Calculated properties

According to r2SCAN+rVV10, a substrate-free HfO₂ film 6 cation layers thick, cut parallel to the (100) plane of the monoclinic P21/c crystal (with 2 × (O replaced by NH) on each face per 27 Å² cell) (remark: not checked against measurements) has a surface stress component parallel to the 5.18 Å lattice vector (positive = tensile) of -0.75 N/m, an in-plane surface stress normal to the 5.18 Å lattice vector (positive = tensile) of -1.59 N/m and a magnitude of the shear component of the surface stress along the 5.18 Å axis of 0.00 N/m.